Simulation summary

When the band of the symmetric Ru-C stretch of CH bonded to two C and Ru (mixed with the skeletal bend at Ru bonded to seven C and O; one mode per cell) at the reacting site after the step O-H* + RuCpEt(CO)2 → O-Ru(C5H5)(CO)2* + C2H6 on alpha-cristobalite SiO2 (101) surface carrying 4.9 × 10¹⁴ single silanols/cm² (in-plane cell area of 1.6 nm²) is calculated with rev-vdW-DF2 (remark: such values missed their lab check in r2SCAN+rVV10; the product may have lower forms; less sure, as it couples to atoms that were held), the harmonic frequency is 304 cm-1.